First-principles data

With r²SCAN+rVV10, we obtain for TiZrN2 [P4/mmm] a density of states within about 0.4 eV of the Fermi energy of 0.417 states/eV per atom.